a-InGaZnO4 at a low density of 5.24 g/cm³, In atom (bonded to 5 O; 3.97 Å from the defect) at an O vacancy holding one H (charge -1; as H on metal; the missing O was bonded to 2 In and 2 Zn; nearest metals Zn at 2.1 Å, In at 2.2 Å, In at 2.3 Å, Zn at 2.3 Å and Ga at 3.4 Å) by r2SCAN (remark: such values missed their lab check, which had only other elements; a learned potential made the glass; it may ionize in a larger cell; metals trap two of the electrons, and in HSE06 such forms are almost never as stable as charge +1) → C_Q(¹¹⁵In) -265 MHz, electric-field-gradient (EFG) asymmetry η 0.66